Simulation summary

At the r2SCAN level, ScRhZnGa (#216) shows an Im ε_inter at ħω = 0.5 eV of 25, an Im ε_inter at ħω = 0.75 eV of 8.8, an Im ε_inter at ħω = 1 eV of 7.5, an Im ε_inter at ħω = 1.25 eV of 11, an Im ε_inter at ħω = 1.5 eV of 12 and an Im ε_inter at ħω = 2 eV of 18. According to r2SCAN+rVV10, Mg2CdZn2Te5 (#119) has a main component Vzz of the EFG tensor at Mg of -0.27 ×10²¹ V/m², a ηQ(Mg) of 0.60, a Mg NQCC (absolute value) of 1.28 MHz, a highest nuclear quadrupole resonance frequency of magnesium of 0.361 MHz, a main component Vzz of the EFG tensor at Cd of -2.33 ×10²¹ V/m² and a ηQ(Cd) of 0.00.